## Pb$_2$ZrTiO$_6$ in R3m, rhombohedral, Ni$_{Zr}$
r²SCAN results
remark: this charge state isn't settled
closest nickel–oxygen distance, charge state +6: 1.86 Å
Ni dopant offset from the lattice site at q = +6: 0.20 Å
closest nickel–oxygen distance, charge state 0: 1.85 Å
Ni dopant offset from the lattice site at q = 0: 0.27 Å
closest nickel–oxygen distance, charge state -2: 2.02 Å
Ni dopant offset from the lattice site at q = -2: 0.14 Å